* TlPaO3 (space group Pm-3m): HSE06, with r2SCAN's spin-orbit correction calculated photodiode band gap 3.91 eV
* orthorhombic KNaTe (space group Pnma): phonons at Γ and the response to a field (r2SCAN) static dielectric constant used in AMSET 8.1, effective energy of the polar optical phonons 19 meV
* triclinic CuV2O6 (copper metavanadate) (space group P-1): r2SCAN+U frequency of the lowest-lying optical mode 106 1/cm
* 27R-silicon carbide: r2SCAN a-axis lattice thermal conductivity at 300 K (r2SCAN, phonon BTE) 398.34 W/m-K, lattice contribution to the thermal conductivity along b at 300 K (Boltzmann transport, r2SCAN meta-GGA) 398.34 W/m-K, κph ∥ c (300 K, BTE, r2SCAN) 313.68 W/m-K, thermal-conductivity-weighted median phonon mean free path at 300 K from r2SCAN BTE calculations 693.3 nm, isotope-pure κph at T = 300 K, averaged over directions (BTE, r2SCAN) 417.62 W/m-K, 4-phonon to total scattering rate ratio for heat-carrying modes (phonon BTE, r2SCAN, 300 K) 1.2 %; vs observed: SiC (6H, P63mc): thermal conductivity = 4.9 W/(cm K) (single crystal, in the basal plane, 300 K, n-type, N impurity 1e17 per cm3, longitudinal heat flow), thermal conductivity = 273 W/(m K) (single crystal, along c, 300 K, semi-insulating)
* Mg2CdSe3 (space group Cmc21): r2SCAN mass density 4.08 g/cm³, decomposition energy (negative if stable) 1 meV atom⁻¹, cohesive energy of the solid 3.25 eV/atom
* orthorhombic AsCaLi (space group Pnma), (001) facet: r2SCAN+rVV10 surface energy σ 1.00 J/m2
* orthorhombic CoMnSi (space group Pnma), (101) facet: r2SCAN WF 4.38 eV
* hexagonal GaO3Sc (space group P63cm): r2SCAN with independent particles and HSE06's gap Abbe number Vd 40.3, difference in optical absorption threshold between polarizations 0.01 eV, independent-particle electronic dielectric constant 3.85, photovoltaic efficiency limit for an absorber thickness of 500 nm 0.0 %, abs. coeff. (589 nm) 0.00 per μm
* Fe3Si2O8 (space group P21/c): HSE06 calculated minimum direct band gap 1.43 eV
* cubic Hg3MgTe4 (space group P-43m): AMSET without the carriers' screening of phonons (r2SCAN's bands fitted to HSE06's, with spin-orbit coupling) AMSET-calculated electron mobility μe at 900 K 218 cm²/Vs, Seebeck coefficient calculated with AMSET at 900 K and an electron concentration of 10¹⁹ cm⁻³ -123 μV K⁻¹, second-best-axis μn at 900 K computed with AMSET 218 cm²/Vs, polar optical phonon scattering rate of electrons in the pure crystal at 900 K 91.3 per ps, ratio of POP to total scattering rate for electrons in the pristine crystal at T = 900 K 96 %, electrical conductivity at an electron concentration of 10¹⁹ cm⁻³ and 900 K (AMSET) 241 S/cm
* orthorhombic CdCu2Se2SiTe2 (space group Fmm2): phonons at Γ and the response to a field (r2SCAN+rVV10) static dielectric constant used in AMSET 12.2, effective energy of the polar optical phonons 20 meV
* tetragonal CdMg2Te5Zn2 (space group I-4m2): HSE06 calculated E_gap 2.24 eV
* CrB-type vanadium monoboride, (010) facet: r2SCAN surface energy σ 4.06 J/m2
* NaCl-type barium oxide: r2SCANh net spin moment 0.00 Bohr magnetons per atom
* tetragonal Hf2SbSc (space group P42/mmc): r2SCAN ΔEf -0.35 eV/atom
* monoclinic LiNb7O12 (space group P21/c): r2SCANh calculated minimum direct band gap 0.81 eV, bandgap calculated with spin–orbit coupling (SOC) 0.81 eV, mass density 5.60 g/cm³, decomposition energy (negative if stable) 65 meV atom⁻¹